formula  space group  system  method  remark  electron effective mass [m0]  experimental value
cubic CsKTeCl$_{6}$  F$\bar{4}$3m  +4.5% biaxial strain in the (111) plane  WC  doubtful  0.77  -
monoclinic silicon (Si)  C2/m  +3.6% uniaxial strain along [100]  GFN1-xTB (tight binding)  doubtful  0.40  unstrained Si (phase not stated): electron mass = 0.19 m_e (light electrons (smaller of two masses))